DFT results

## GaP in F-43m, slip by 1/6[11-2] on (111), in the glide set, with 2×10²⁰ free electrons per cm³
HSE06 on r2SCAN geometries results
remark: not checked against measurements
unstable stacking fault energy (relaxed only along the normal): 1440 mJ/m²
fault energy after the whole slip (relaxed only along the normal): 36.7 mJ/m²

## gaseous SeO2Br⁺, singlet, rearranged, cation of: bromodioxoselenium
ωB97X-D3(BJ) results
Hirshfeld charge on the Se atom: 0.91 e
least positive Hirshfeld charge on one O atom: -0.13 e
most positive Hirshfeld charge on one O atom: -0.11 e
Hirshfeld charge on the Br atom: 0.33 e

## [Ba(NO3)(H2O)8]⁺(aq), bicapped square antiprismatic, singlet, ligand bound by 2 O; ligand, in any protonation state: nitrate
B3LYP-D4/C-PCM with 12 explicit outer waters results
mean bond length from Ba to the ligand's O: 2.998 Å
mean bond length from Ba to water: 2.899 Å
number of hydrogen bonds donated to the outer waters: 14
number of hydrogen bonds accepted from the outer waters: 7

## bare (0001) face of ruthenium, reaction Hf(NMe2)4 → Hf(NMe2)3* + NMe2* (Hf(NMe2)4 = tetrakis(dimethylamido)hafnium) at a full inhibitor layer of butanoic acid (bound by nPrCOOH → C4H7O2* + ½ H2; 6.3 per nm²), 1.57 nm² cell, gas at 10 Pa
transition-state theory on optB88-vdW//r2SCAN+rVV10 results
remark: not checked against measurements; a structure isn't fully relaxed; a surface atom is drawn up, over an unknown barrier; from a constrained structure, not a true saddle; the final products' energy is unknown; the inhibitors move aside, over an unknown barrier; with estimated vibrations
log10 of the net rate per site in s⁻¹, ignoring competing reactions (150 °C): -80.7
log10 of the net rate per site in s⁻¹, ignoring competing reactions (250 °C): -66.6
log10 of the net rate per site in s⁻¹, ignoring competing reactions (350 °C): -56.9

## wurtzite AlN in P63mc, Hf on Al's site, in its lowest form at each charge
r2SCAN meta-GGA results
remark: the spin is unsure; not checked against measurements
lowest principal value of the elastic dipole (positive if it expands the crystal) (charge -1, Fermi level at the valence band top): 4.8 eV
middle principal value of the elastic dipole (positive if it expands the crystal) (charge -1, Fermi level at the valence band top): 20.5 eV
highest principal value of the elastic dipole (positive if it expands the crystal) (charge -1, Fermi level at the valence band top): 20.6 eV

## low-density amorphous InGaZnO4 (4.75 g/cm³), Ga atom (neighbours O at 1.84, 1.85 and 1.86 Å; H at 1.54 Å; nearest metal Zn at 2.75 Å; 1.54 Å from the defect) at an O vacancy holding one H (charge -1; as H on metal; the missing O was bonded to 1 In, 1 Ga and 1 Zn; nearest metals In at 1.7 Å, Zn at 1.8 Å, Ga at 2.3 Å, In at 3.7 Å and In at 4.2 Å)
HSE06 on r2SCAN geometries results
remark: such values missed their lab check; a learned potential made the glass; metals trap two of the electrons, and in HSE06 such forms are almost never as stable as charge +1
quadrupole coupling C_Q of ⁷¹Ga: -24.8 MHz
field-gradient asymmetry η: 0.61

## 4H-silicon carbide, Si(C)-H(i) pair, 4H polytype, charge -1, on the C site with 4 Si at 1.89 Å
r2SCAN meta-GGA results
remark: such values missed their lab check
initial-state C 1s binding-energy shift from the perfect crystal (mean over 2 atoms 2.0 Å from the defect's centre, the lower in value of 2 sorts there): -0.82 eV
initial-state C 1s binding-energy shift from the perfect crystal (one atom 2.0 Å from the defect's centre, the higher in value of 2 sorts there): -0.58 eV
initial-state C 1s binding-energy shift from the perfect crystal (one atom 3.6 Å from the defect's centre, the lower in value of 2 sorts there): -0.60 eV
initial-state C 1s binding-energy shift from the perfect crystal (mean over 2 atoms 3.6 Å from the defect's centre, the higher in value of 2 sorts there): -0.38 eV

## Mo_6 cluster adsorbed on Co(0001), lowest heaped or upright form
RPBE results
shortest Mo-Mo distance within the cluster: 2.41 Å
shortest distance to a surface Co atom: 2.38 Å
net Bader charge on the cluster: 1.00 e
net Hirshfeld spin moment on the cluster: 0.4 μB
adhesion energy against the free cluster frozen in this shape (positive if bound): 11.32 eV

## Sn_Ni defect at a site 2.0 Å under the (111) surface of ferromagnetically ordered Ni
r2SCAN+rVV10 on rescaled rev-vdW-DF2 geometries results
remark: the same calculation in rev-vdW-DF2 missed its lab check on pure metals
substitution energy (Sn taken from solid α-Sn, Ni returned to ferromagnetic solid Ni): 0.20 eV
segregation energy (from the like site 4.0 Å deep, negative if this site is favored): 0.04 eV

## TiN(001)/m-HfO2(010)/TiN(001) stack, interstitial H (3.1 Å into the electrode from the electrode's outer plane; nearest its centre are H at 0.0 Å, Ti at 1.7 Å and Ti at 1.7 Å) in a stack
PBEsol on r2SCAN geometries results
remark: atoms' shifts narrowly missed their lab check; one small model of the interface; the stack has a lower, rebuilt form
initial-state Ti 2p binding-energy shift caused by the defect (mean over 2 atoms 1.7 Å from the defect's centre): -0.07 eV
initial-state Ti 2p binding-energy shift caused by the defect (mean over 2 atoms 1.9 Å from the defect's centre): 0.03 eV
initial-state N 1s binding-energy shift caused by the defect (mean over 2 atoms 1.9 Å from the defect's centre): 0.00 eV
initial-state N 1s binding-energy shift caused by the defect (mean over 2 atoms 2.0 Å from the defect's centre): -0.04 eV
initial-state N 1s binding-energy shift caused by the defect (mean over 6 atoms 3.4 Å from the defect's centre): -0.02 eV
initial-state Ti 2p binding-energy shift caused by the defect (one atom 3.4 Å from the defect's centre): 0.06 eV

## α-cristobalite SiO2(101) with 4.9 single silanols per nm², C atom (in C16H36MgN4; bonded to H, N and 2 C; one of 4 alike) of reacted bis(N,N'-diisopropylacetamidinato)magnesium (turned into C16H36MgN4 (with H2 from the slab, on O)), coverage 0.61 per nm²
r2SCAN on r2SCAN+rVV10 geometries results
remark: other products may be lower
Bader charge of C (ground state): 0.40 e
Bader charge of C (with the core hole, counting its charge): -0.74 e
adsorbate's gain of Bader electrons with the core hole (which overstates the charge transfer): 0.07
range of the initial-state C 1s shifts over the like atoms (highest less lowest): 0.44 eV

## the gas-phase dissociation W(CO)2(N2) → W(CO)2 + N2
CCSD(T)//ωB97X-D3(BJ) results
remark: not checked against measurements; some of this molecule's thresholds have a large triples correction
bond dissociation energy at 0 K: 1.33 eV

## tetragonal copper dialuminide in I4/mcm, B bound to the Al vacancy
r2SCAN+rVV10 on rescaled r2SCAN geometries results
remark: not checked against measurements
log10 of the vacancies per host atom needed to trap half of the B (100 °C): -8.5
log10 of the vacancies per host atom needed to trap half of the B (400 °C): -4.8
log10 of the vacancies per host atom needed to trap half of the B (800 °C): -3.1

## H-H bond scission in adsorbed H2 to give 2 H* on Ir(111) precovered by 6.8 I nm⁻², 1.03 nm² cell
harmonic transition-state theory on optB88-vdW//rev-vdW-DF2 results
remark: the same calculation in rev-vdW-DF2 missed its lab check on clean surfaces' barriers; getting through the layer probably has a higher barrier; no saddle was found on the path
log10 of the backward rate constant in s⁻¹ (300 °C, per site at unit coverages): 12.4
log10 of the reaction probability per collision from the gas (300 °C, if the layer doesn't block it): -3.6

## the gas-phase dissociative ionization e⁻ + ZrF(NH2) → ZrF⁺ + NH2 + 2 e⁻
B2GP-PLYP-D3(BJ)//ωB97X-D3(BJ) results
remark: not checked against measurements; a ground state's spin is unsure
thermochemical threshold energy at 0 K: 11.00 eV

## gas-phase dissociative ionization e⁻ + IrMeF2 → IrF2 + CH3⁺ + 2 e⁻
r2SCAN-D4//ωB97X-D3(BJ) results
remark: not checked against measurements
thermochemical threshold energy at 0 K: 12.95 eV

## dissociative electron capture by BBr2(SH) in the gas phase giving BBr2 + SH⁻
B2GP-PLYP-D3(BJ)//ωB97X-D3(BJ) results
remark: not checked against measurements
thermochemical threshold energy at 0 K: 2.22 eV

## gaseous IrO2Cl, name: chlorodioxoiridium
ωB97X-D3(BJ) results
Hirshfeld charge on the Ir atom: 0.54 e
Hirshfeld charge on each O atom: -0.21 e
Hirshfeld charge on the Cl atom: -0.12 e

## acetylacetone (enol) adsorbed on Si(100)-(2×1), with one H on each dimer atom, coverage 0.85 per nm², reacted: C5H9O2 (with H from the surface, on Si)
RPBE-D3//r2SCAN+rVV10 results
remark: not checked against measurements; other products may be lower
reactive adsorption energy from the gas (negative if exothermic): -0.87 eV

## one N atom replacing one O atom in amorphous Ga-Zn oxide (Ga:Zn atomic ratio 1:1), at an O site originally bonded to Ga at 1.91 Å, Zn at 1.98 Å, Zn at 2.00 Å, Zn at 2.02 Å
r2SCAN meta-GGA results
remark: a learned potential made the glass; not checked against measurements, and a related check on crystals missed; one site in one model
reaction energy of filling the O vacancy (negative if favourable) (from ½N2, charge 0 when empty and -1 when filled, Fermi level at the conduction band minimum): -0.23 eV
reaction energy of filling the O vacancy (negative if favourable) (from ½N2, charge +2 when empty and -1 when filled, Fermi level at the conduction band minimum): 0.86 eV

## gamma-InSe in R3m, interstitial C
HSE06 hybrid DFT results
remark: a further charge may be stable; a lower state may be missing; this method missed its lab check
only stable charge: 0.00 e

## amorphous In-Ga-O with In:Ga = 1:5, O atom (neighbours Ga at 1.86 Å (which has 4 O), Ga at 1.89 Å (5 O), In at 2.15 Å (4 O); 5.02 Å from the defect) at an O vacancy holding one H (charge 0; as H on metal; the missing O was bonded to 3 Ga; nearest metals Ga at 1.7 Å, Ga at 1.9 Å, Ga at 2.2 Å, In at 3.1 Å and Ga at 3.4 Å)
HSE06 on r2SCAN geometries results
remark: not checked against measurements; a learned potential made the glass; this form is never the stable one in HSE06
isotropic ¹⁷O hyperfine coupling: -95.0 MHz
principal ¹⁷O hyperfine value (smallest in size): -82.0 MHz
principal ¹⁷O hyperfine value (middle in size): -82.0 MHz
principal ¹⁷O hyperfine value (largest in size): -121 MHz

## HfO2:Lu (6.25 cat%) in the monoclinic P21/c phase with compensating V_O on 1.56% of sites, stress-free, one quasi-random Hf30Lu2O63 cell
HSE06 on r2SCAN+rVV10 geometries results
remark: not checked against measurements
calculated band gap (counting any defect levels): 5.16 eV

## amorphous In-Ga-Zn-O (In:Ga:Zn = 3:1:1), O atom (bonded to 3 In; 3.13 Å from the defect) at an O vacancy holding one H (charge +1; as H on metal; the missing O was bonded to 3 In and 1 Ga; nearest metals Ga at 1.7 Å, In at 2.3 Å, In at 2.6 Å, In at 2.7 Å and In at 3.3 Å)
LAK on r2SCAN geometries results
remark: such values missed their lab check; a learned potential made the glass
quadrupole coupling C_Q of ¹⁷O: 4.24 MHz

## polar orthorhombic (Pca21) ZrO2 with Y on 6.25% of the cation sites and Ta on 6.25% of the cation sites, (001) film at 0% biaxial strain, one quasi-random Zr28Y2Ta2O64 cell, single domain, axis 1 the long one and 3 along the polarization as counted from fluorite
DFT (PBEsol) results
remark: not checked against measurements
elastic constant C11: 356 GPa
elastic constant C22: 370 GPa
elastic constant C33: 357 GPa
elastic constant C23: 125 GPa
elastic constant C13: 111 GPa
elastic constant C12: 142 GPa

## amorphous In-Ga-Zn oxide (In:Ga:Zn = 1:1:4), O atom (bonded to 2 In and 2 Zn; to 2 In and 1 Zn without the defect; 2.41 Å from the defect) at interstitial H (charge -1; as a hydroxyl; nearest metals Zn at 2.5 Å, In at 2.5 Å, Zn at 2.6 Å, Zn at 2.6 Å and In at 2.7 Å)
HSE06 on r2SCAN geometries results
remark: such values missed their lab check; a learned potential made the glass; it may ionize in a larger cell; metals trap two of the electrons, and in HSE06 such forms are almost never as stable as charge +1; includes a lasting rearrangement of the glass; the sign means little, as η is near 1
quadrupole coupling C_Q of ¹⁷O: -1.86 MHz

## gaseous Mo(CNMe)⁻, quartet, anion of: (methyl isocyanide)molybdenum
B2GP-PLYP-D3(BJ)//ωB97X-D3(BJ) results
electronic energy of the sextet relative to the quartet: 0.25 eV

## amorphous Si3N4 with surface densities of 4.3 NH2 and 4.3 NH per nm², reaction N-H* + IMe → N* and (IMe·H)* (IMe = 1,3-dimethylimidazol-2-ylidene), 1.16 nm² cell
ωB97M-V//r2SCAN+rVV10 with a CCSD(T) cluster correction results
remark: r2SCAN+rVV10 missed its lab check on barriers; its edge-sharing tetrahedra may be unusually reactive; one patch of a glass that a learned potential made; the slab has a lower form
transition-state energy (relative to the separated reactants): -0.41 eV

## am-In2O3, 19 O atoms (those within 4 Å of the defect) at an O vacancy holding one H (charge -1; as H on metal; the missing O was bonded to 3 In; nearest metals In at 1.4 Å, In at 1.9 Å, In at 2.3 Å, In at 3.1 Å and In at 3.8 Å)
r2SCAN meta-GGA results
remark: not checked against measurements; a learned potential made the glass; metals trap two of the electrons, and in HSE06 such forms are almost never as stable as charge +1; without the cell's charged background, about 0.2 eV higher per unit of positive charge
mean initial-state O 1s binding-energy shift (relative to the same atoms without the defect): -0.07 eV

## amorphous In-Ga-Zn-O (In:Ga:Zn = 1:3:2), H atom (neighbours In at 1.86 Å (which has 3 O), In at 1.98 Å (5 O); nearest O at 2.50 and 2.59 Å) at an O vacancy holding one H (charge -1; as H on metal; the missing O was bonded to 2 In, 1 Ga and 1 Zn; nearest metals In at 2.0 Å, In at 2.2 Å, Ga at 2.2 Å, Zn at 2.3 Å and Ga at 3.5 Å)
HSE06 on r2SCAN geometries results
remark: such values missed their lab check, which had only other elements; a learned potential made the glass; metals trap two of the electrons, and in HSE06 such forms are almost never as stable as charge +1
quadrupole coupling C_Q of ²H: 0.061 MHz
field-gradient asymmetry η: 0.33

## diffusion of the Mo self-interstitial along the coincidence interface of tetragonal MoSi2(110) with β-Si3N4(0001), matched at 3:1 surface cells, rotated by 29.9°, Si3N4 strained by 3.1% and 2.8%
r2SCAN meta-GGA results
remark: this method missed its lab check; an idealized interface; metastable, as the host can rebuild around the defect
segregation energy from the same defect in bulk MoSi2 (negative if bound): -7.43 eV

## the gas-phase dissociation Zn(iPr)2⁻ → Zn(iPr)⁻ + iPr
ωB97M-V//ωB97X-D3(BJ) results
remark: not checked against measurements; the ion is at best metastable
dissociation energy at 0 K: 1.33 eV